DFT results

r²SCAN gives tin(IV) sulfite (space group P21/c) a mn* at 15° to the bc-plane normal of 0.56 m0, an electron effective mass along b of 0.73 m0 and an electron effective mass at 15° from the c axis of 2.1 m0.